| formula | space group | system | theory | remark | net magnetic moment [μB/atom] |
|---|---|---|---|---|---|
| ZrV2B2 (100) | I4/mmm | t_film = 5.1 Å | PBEsol+SOC | - | 0.24 |
| MnFeGe | Pmmn | - | PBEsol+SOC | - | 1.66 |
| Zr3VS8 | R-3m | sheet, 1-layer slab | r2SCAN+rVV10 | - | 0.08 |
| VNbO4 (110) | C2/m | t_film = 11.0 Å | DFT (PBEsol) | - | 0.33 |
| Li3CeSb2 | P-3m1 | - | HISS | - | 0.17 |
| TlCrOsO6 | P312 | (11-20) surface, 10.2 Å film | PBEsol+U | - | 0.22 |
| FeNi6 | R-3 | - | r2SCAN+SOC | - | 1.03 |
| MnFeAs (10-10) | P-62m | t_film = 21.4 Å | r2SCAN meta-GGA | - | 1.70 |
| Rb2VCl3F (100) | Immm | t_film = 4.2 Å | r2SCAN meta-GGA | not the ground state | 0.43 |
| TaCo4Al3 (100) | I4/mmm | t_film = 6.1 Å | r2SCAN meta-GGA | - | 0.34 |
| Hf2VS4Se2 | C2/m | sheet, 2 ML | HSEsol | - | 0.11 |
| Ir4Co5 | - | (110) film, around 11 Å thick, {100} surface in the parent cubic setting, substitutional Rh on the outermost Co sites | r2SCAN meta-GGA | - | 0.67 |
| CoNiGe | - | (10-10) film, ≈11-Å-thick layer, indices in the ordered crystal's lattice basis | r2SCAN meta-GGA | - | 0.47 |
| Mn3IrSi (110) | P213 | t_film = 8.8 Å | HSE06 hybrid DFT | - | 2.38 |
| KOsF6 | R-3 | - | optPBE-vdW | - | 0.38 |
| Co2P2O7 | P21/c | - | DFT (PBEsol) | not the ground state | 0.55 |
| TmAu2 | I4/mmm | - | PBEsol+SOC | - | 0.43 |
| FeCo5Ni12 (100) | Cmmm | t_film = 10.4 Å | r2SCAN meta-GGA | - | 1.14 |
| Co5Pd (10-10) | P-3m1 | t_film = 4.4 Å | DFT-LDA | - | 1.52 |
| Ce2S3 | Pnma | - | DFT (PBEsol) | - | 0.35 |
| MgMnIn4Se8 | R3m | - | r2SCAN meta-GGA | - | 0.36 |
| NiRe2O8 | P-3m1 | - | LAK | - | 0.18 |
| UO2Br | Cmcm | sheet, 1-layer slab | rev-vdW-DF2+U | - | 0.25 |
| Zn3RuOs2F18 | P3 | - | SOGGA | - | 0.25 |
| CsTiTe2 | C2/c | (001) surface, 11.8 Å film | DFT (PBEsol) | - | 0.25 |
| Mn2SnS6 | C2/m | sheet, 2 layers | HSE06 hybrid DFT | - | 0.67 |
| MgMn2F6 | R-3 | - | r2SCAN meta-GGA | - | 1.11 |
| PtCoGe (11-20) | P3m1 | t_film = 8.1 Å | BEEF-vdW | - | 0.45 |
| CaLaCo4As4 (101) | P4/mmm | t_film = 3.7 Å | PBEsol+SOC | - | 0.25 |
| Cs2RhF4Cl2 (100) | I4/mmm | t_film = 3.5 Å | HSE06 hybrid DFT | - | 0.11 |
| FeIr4Zn | P4/mmm | (110) surface, 7.6 Å film | DFT (PBEsol) | not the ground state | 0.40 |
| SrRhO4 | C2/c | - | DFT (PBEsol) | - | 0.23 |